{"compound": "O vacancy plus N close to the interface between Al2SiO5 and the (0001) face of GaN", "system": "interface 1, GaN (0001) (Ga face)/amorphous Al2SiO5, d = 0.8 Å into the Al2SiO5", "method": "TASK", "remark": "one site in one model; one charge is only metastable; the glass itself may hold the carrier; the same calculation in HSE06 missed its lab check", "E(+3/+2) − EV, with EV of GaN [eV]": -0.69}
{"compound": "complex of one nitrogen vacancy and 2 hydrogen atoms near the interface of Si3N4 on the polar surfaces of GaN", "system": "interface 1, GaN (0001) (Ga face)/amorphous Si3N4, d = 1.5 Å into the Si3N4", "method": "HSE06", "remark": "one site in one model; this method missed its lab check", "E(+1/-1) − EV, with EV of GaN [eV]": 2.78}
{"compound": "an O vacancy with added H near the interface of Al2O3 on GaN(0001)", "system": "2.7 Å into the amorphous Al2O3 from interface 1, the Ga face, (0001), of GaN against Al2O3", "method": "TASK", "remark": "one site in one model; one charge is only metastable; includes a wider rearrangement of the stack; the same calculation in HSE06 missed its lab check", "E(+1/-1) − EV, with EV of GaN [eV]": 3.41, "E(0/-1) − EV, with EV of GaN [eV]": 3.13}
{"compound": "Ga vacancy near the SiO2/GaN(1-100) interface", "system": "GaN side of interface 2, depth 1.5 Å, 4 N first neighbours", "method": "TASK", "remark": "one site in one model; the defect moves or rebonds away from this site; the same calculation in HSE06 missed its lab check", "E(+3/+1) − EV, with EV of GaN [eV]": 0.30, "E(+1/0) − EV, with EV of GaN [eV]": 0.26}
{"compound": "near-interface O_i at the GaN(0001)/HfO2 interface", "system": "interface 2: N-polar GaN (000-1) vs. amorphous HfO2, site 4.4 Å inside the HfO2, bonded to 3 Hf + 1 O when charged 0, to 4 Hf when charged -2", "method": "HISS", "remark": "one site in one model; a metastable level in HSE06; not converged with the cell's size; the same calculation in HSE06 missed its lab check", "E(-1/-2) − EV, with EV of GaN [eV]": 0.95}